Simulation summary

PBEsol Born charges gives the cell's unreacted O-H bonds (5, held in place) around the step O-HfCl3* + H2S → O-HfCl2(SH)* + HCl (earlier: HfCl4 binds at O-H and loses Cl as HCl) on alpha-cristobalite SiO2 (101) surface carrying 4.9 × 10¹⁴ single silanols/cm² (1.6 nm² cell) (remark: not checked against measurements; rough, from few k-points) a summed infrared intensity of their stretches (before the step, field normal to the surface) of 158 km/mol.